## bare W(110) surface, surface W atom (bonded to 10 W, and to C and F of the adsorbate; 0.2 Å above the adsorbate-free surface's top heavy atom; one of 2 alike) beside reacted hexafluorobutadiene (split into 3 × F (on W) and C4F3 (on W)), coverage 0.88 per nm²
PBEsol ΔSCF on r2SCAN+rVV10 geometries results
remark: its lab check passed, but had no case like this; other products may be lower
core-level W 4f7/2 binding energy (from the Fermi level, calibrated to one measured line): 31.48 eV
core-level W 4f7/2 binding-energy shift (relative to the substrate's own line): 0.09 eV